When an In atom (bonded to 5 O; 2.67 Å from the defect) at interstitial H (charge -1; as a hydroxyl; nearest metals In at 2.5 Å, In at 2.7 Å, Zn at 2.8 Å, In at 2.8 Å and In at 3.1 Å) in amorphous InGaZnO4 of low density (5.24 g/cm³) is calculated with LAK on r²SCAN geometries (remark: such values missed their lab check, which had only other elements; a learned potential made the glass; metals trap two of the electrons, and in HSE06 such forms are almost never as stable as charge +1; includes a lasting rearrangement of the glass), the ¹¹⁵In quadrupolar coupling constant C_Q is -304 MHz.